MgCd2HgS4 [#121] was studied in MACE-MPA-0 (machine-learned potential) (remark: without LO-TO splitting), where its highest-frequency Γ mode without LO–TO splitting equals 306 cm-1. Within DFT-LDA, Sc2SnO [#194] is found to have a DOS within ~0.2 eV of E_F of 0.456 states/eV per atom.